DFT results

* single gas-phase pair of neutral Cd and Pt atoms, lowest electronic state found, spin-unrestricted: scalar-relativistic r2SCAN difference between the numbers of majority- and minority-spin electrons at 1.6 Å 0.00, difference between the numbers of majority- and minority-spin electrons at 1.8 Å 0.00, difference between the numbers of majority- and minority-spin electrons at 2 Å 0.00, difference between the numbers of majority- and minority-spin electrons at 2.2 Å 0.00